bare TiN(100), band of the symmetric C-H stretch of CH3 bonded to Si (3 modes per cell) at the reacting site after the step SiMe3Cl → SiMe3* + Cl*, 1.2 nm² per periodic cell
functional: PBEsol
remark: not checked against measurements; the product may have lower forms
IR intensity per cell with the field normal to the surface: 0.7 km/mol

Al3Ru2 (I4/mmm), Au_Al, most favorable crystallographically distinct site, rich conditions limited only by the pure elements or spontaneous vacancies, no other intermetallics or compounds included
functional: PBEsol on r²SCAN geometries
remark: not checked against measurements
solution energy of Au under Ru-rich conditions, relative to bulk Au: 0.89 eV
solution energy of Au under Al-rich conditions, relative to bulk Au: 2.01 eV

V2N (divanadium nitride) (P-31m), Ga diffusing by the vacancy mechanism, substitutional on the V site, paired with a V vacancy, chemical potentials limited by the elemental phases or spontaneous vacancy formation, competing compounds neglected
functional: RPBE on r²SCAN geometries
remark: the same calculation in r2SCAN missed its lab check; diffusion in real samples may be far faster
V-rich activation energy for diffusion via equilibrium vacancies: 4.78 eV
N-rich activation energy for diffusion via equilibrium vacancies: 3.50 eV

ZrB2 (zirconium boride) (P6/mmm), C_i migration, kick-out path with C replacing B, parallel to [001], the direction of lowest diffusivity
functional: r²SCAN + harmonic transition-state theory
remark: not checked against measurements; most of the impurity would be trapped at vacancies, so a measured diffusivity would be lower
log10 diffusivity (m²/s, T = 100 °C): -39.5
log10 diffusivity (m²/s, T = 400 °C): -24.5
log10 diffusivity (m²/s, T = 800 °C): -17.5
effective activation energy of diffusivity, −kB d(ln D)/d(1/T), at 400 °C: 2.50 eV
base-10 logarithm of the Arrhenius prefactor for diffusion in m²/s at 400 °C: -5.7

amorphous In-Ga oxide (In:Ga = 2:1), In atom (bonded to 6 O; 3.77 Å from the defect) at interstitial H (charge -1; as H on metal; nearest metals In at 1.7 Å, Ga at 2.6 Å, In at 2.8 Å, In at 3.0 Å and In at 3.4 Å)
functional: LAK on r²SCAN geometries
remark: such values missed their lab check, which had only other elements; a learned potential made the glass; usually not the lowest form at this charge; includes a lasting rearrangement of the glass
¹¹⁵In quadrupolar coupling constant C_Q: 176 MHz

hexagonal boron nitride, Mg_B–H_i complex, at the measured lattice, charge +1, spin 1/2, about C1 symmetry, nucleus: N with 2 B at 1.41 to 1.42 Å and 1 Mg at 1.96 Å, 2.69 Å from the atom with the most spin
functional: r²SCAN on HSE06 geometries
e²Qq/h (¹⁴N): -1.24 MHz
Voronoi spin population of the atom: 0.242 electrons

monoclinic hafnium(IV) oxide (P21/c), Pb_Hf, charge -1, spin 1/2, about C1 symmetry, nucleus: Hf with 7 O at 1.99 to 2.25 Å, 3.93 Å from the atom with the most spin
functional: HSE06
remark: this charge is never the stable one; the isotropic part lacks core polarization
¹⁷⁷Hf A-tensor eigenvalue of smallest magnitude: 5.01 MHz
hafnium-177 hyperfine interaction tensor eigenvalue with the middle absolute value: 5.32 MHz
hafnium-177 hyperfine interaction tensor eigenvalue farthest from zero: 7.72 MHz

aqueous speciation reaction [WO(OH)3(H2O)2] + H3PO4 = [WO(H2PO4)(OH)2(H2O)2] + H2O, ligand, in any protonation state: phosphate
functional: r²SCAN-D4/SMD//B3LYP-D4 with 12 explicit outer waters
remark: not checked against measurements, and ωB97M-V/SMD's mean absolute error on binding constants is 2.5 log units; a structure keeps a stray imaginary mode
log10 equilibrium constant (25 °C): 1.1

molybdenum (110) with 0.5 monolayer of adsorbed oxygen in threefold hollow sites, forming a (2×1) superstructure, one impact of a neutral 25 eV Kr atom, θ = 0°, aim point 0.1 Å from the topmost Mo atom, impact parameters 1.77 Å to O at 1.1 Å above the top and 1.78 Å to O at 1.1 Å above the top, T = 0 K, depth positive below the host's topmost atom and negative above
functional: r²SCAN molecular dynamics
remark: one trajectory, not a mean
E_kin of the slab at 249.2 fs: 11.38 eV
E_kin of the slab at 375.2 fs: 5.57 eV

NiSi2 (nickel disilicide) (Fm-3m), random distribution of Co on the Ni sublattice, 9% of Ni sites, equivalent to 2.9 per 100 total lattice sites
functional: PBEsol
typical nearest-neighbor distance d(Co–Co): 3.81 Å
typical interatomic distance from cobalt to the closest nickel atom: 3.80 Å
typical interatomic distance from cobalt to the closest silicon atom: 2.30 Å
typical nearest-neighbor distance d(Ni–Ni): 3.80 Å
typical interatomic distance from nickel to the closest silicon atom: 2.32 Å
typical nearest-neighbor distance d(Si–Si): 2.69 Å

polar orthorhombic (Pca21) HfO2 with C on 1.56% of the anion sites and compensating vacancies on 1.56% of the O sites, stress-free, Hf32CO62 cell, lowest unconstrained path found for polarization reversal in 32 formula units
functional: r²SCAN+rVV10
remark: not checked against measurements
switching barrier Eb: 47.5 meV per formula unit

AlCu3 (Pmmn), freestanding 0.39 nm (010) film, with a the shorter of a and b, 3 atomic layers, both terminations Al/Cu
functional: PBEsol on rescaled r²SCAN geometries
remark: this method missed its lab check on elements' work functions
work function: 4.25 eV

InGaZnO4 with an amorphous structure, O atom (bonded to 1 In, 1 Ga and 2 Zn; 2.96 Å from the defect) at an O vacancy (charge +2; the missing O was bonded to 1 In, 1 Ga and 2 Zn; nearest metals Zn at 1.9 Å, Ga at 2.0 Å, Zn at 2.4 Å, In at 2.5 Å and Ga at 3.2 Å)
functional: HSE06 on r²SCAN geometries
remark: such values missed their lab check; a learned potential made the glass
NQCC C_Q for ¹⁷O: 2.82 MHz

equilibrium between [Ru(C2H7NO)(H2O)4]²⁺ + H2O and [Ru(C2H7NO)(OH)(H2O)4]⁺ + H⁺ in water, ligand, in any protonation state: ethanolamine
functional: ωB97M-V/SMD//B3LYP-D4 with no outer waters and a literature proton hydration energy
remark: this method missed its lab check; the method's mean absolute error on like measurements is 4.1 log units
acid dissociation constant (pKa) at 25 °C: 10.7
ΔrG° at 25 °C: 61.2 kJ/mol

Rh (elemental rhodium) (Fm-3m), random distribution of Zr on the Rh sublattice, N_defects/N_sites = 12.0/100
functional: PBEsol
RMS atomic displacement from lattice sites: 0.09 Å
largest eigenvalue of the strain tensor relative to the volume-matched perfect crystal, in any cell, accurate to within 2 points: 0.2 %

wurtzite AlN(0001) slab between two HfN(110) contacts held at equal potential, film thickness 8 cation planes, misfit strain taken up by rock-salt HfN, sharp interfaces, no domain walls, P directed away from the interface at plane 1
functional: r²SCAN+rVV10
remark: not checked against measurements
PDOS of cation plane 1 at the Fermi level: 0.0034 per eV per cation
PDOS of cation plane 2 at the Fermi level: 0.00023 per eV per cation
PDOS of cation plane 3 at the Fermi level: 2.6e-05 per eV per cation
PDOS of cation plane 4 at the Fermi level: 3.9e-06 per eV per cation
PDOS of cation plane 5 at the Fermi level: 1.6e-05 per eV per cation
PDOS of cation plane 6 at the Fermi level: 0.00017 per eV per cation

gaseous Sn(SiHCl2)Cl
functional: ωB97X-D3(BJ)
magnitude of the dipole moment: 2.30 D

solid Ag3(C5HF6N2)3 (C5HF6N2 has SMILES FC(F)(F)c1cc(C(F)(F)F)[n-]n1), ordered model of a disordered molecular solid, P-1 symmetry, primitive-cell Z = 2
functional: r²SCAN-D4//rev-vdW-DF2
remark: the same calculation in rev-vdW-DF2 missed its lab check on differences between like compounds; melting and decomposition are ignored; this method overstates metal-organics' vapor pressures, on average over tenfold; a very soft mode may overstate the entropy and pressure
log10 vapour pressure (Pa) at 25 °C: -9.4
log10 vapour pressure (Pa) at 100 °C: -3.1
log10 vapour pressure (Pa) at 150 °C: -0.2
log10 vapour pressure (Pa) at 200 °C: 2.1
sublimation point at 1 Torr: 473 K

the product complex of the gas-phase ligand exchange Rh(Me-amd)(CO)2 + Zn(C2H5)2 → Rh(C2H5)(CO)2 + Zn(Me-amd)(C2H5), singlet; Me-amd: N,N'-dimethylacetamidinate
functional: PW6B95-D3(BJ)//ωB97X-D3(BJ)
remark: not checked against measurements
relative enthalpy ΔH at 298 K (isolated reactants taken as zero): -106.3 kJ/mol

molybdenum-doped rutile GeO2 (P42/mnm), 4.17% Ge-site substitution, 1.5×10²¹ cm⁻³, periodically repeated neutral dopants, lattice constants fixed at the undoped r2SCAN values, no SOC
functional: HSE06 on r²SCAN geometries
remark: not checked against measurements
average position of the lowest minority-spin Mo d state in the conduction band above E_VBM: 4.89 eV
minimum energy of the lowest spin-minority Mo d level in the CB, measured from the valence band maximum: 4.77 eV
upper edge of the lowest minority-spin Mo d band in the conduction band, above the VBM: 5.04 eV
occupation of the lowest minority-spin Mo d level in the conduction band: 0.0 %
share on Mo of the lowest minority-spin Mo d level in the conduction band: 77 %

O-vacancy–2F complex near the interface of an orthorhombic Hf0.5Zr0.5O2(100) layer on amorphous Al2O3, 0.0 Å deep in a-Al2O3, measured from interface 1
functional: r²SCAN
remark: one site in one model; a lower structure may be missing; not checked against measurements
binding energy (positive if bound) relative to 2 separate atoms of interstitial F 6.0 Å into the orthorhombic Hf0.5Zr0.5O2 (Fermi level at mid-gap of orthorhombic Hf0.5Zr0.5O2): 4.14 eV

a-In-Zn-O (cation ratio In:Zn = 1:3), Zn atom (bonded to 4 O; 2.35 Å from the defect) at interstitial H (charge -1; as a hydroxyl; nearest metals Zn at 2.3 Å, Zn at 2.4 Å, Zn at 2.4 Å, In at 2.7 Å and Zn at 2.8 Å)
functional: r²SCAN
remark: such values missed their lab check; a learned potential made the glass; it may ionize in a larger cell; metals trap two of the electrons, and in HSE06 such forms are almost never as stable as charge +1; includes a lasting rearrangement of the glass
C_Q(⁶⁷Zn): 18.6 MHz
EFG tensor asymmetry: 0.81

amorphous In-Zn oxide (In:Zn = 2:1), In atom (bonded to 5 O at 2.12 to 2.23 Å), defect-free, quenched sample 6
functional: LAK on r²SCAN geometries
remark: such values missed their lab check, which had only other elements; a learned potential made the glass
¹¹⁵In quadrupolar coupling constant C_Q: 118 MHz

RuCl4 + SiH2Cl2 → RuHCl3 + SiHCl3 (gas-phase ligand exchange)
functional: transition-state theory with Eckart tunneling on PW6B95-D3(BJ)//ωB97X-D3(BJ)
remark: not checked against measurements; a ground state's spin is unsure
log₁₀[k∞(100 °C)/(cm³ molec⁻¹ s⁻¹)]: -23.4
log₁₀[k∞(200 °C)/(cm³ molec⁻¹ s⁻¹)]: -21.7
log₁₀[k∞(300 °C)/(cm³ molec⁻¹ s⁻¹)]: -20.5
log₁₀[k∞(400 °C)/(cm³ molec⁻¹ s⁻¹)]: -19.7